r2SCAN predicts that Al1 F6 Li1 Yb1 (No. 163) has a shear modulus of 37.2 GPa, an elastic modulus (E) of 95.6 GPa, a lateral contraction ratio ν of 0.29, a crystal density of 4.96 g/cm^3, a bulk modulus (K) of 74.2 GPa and an A^U of 1.6.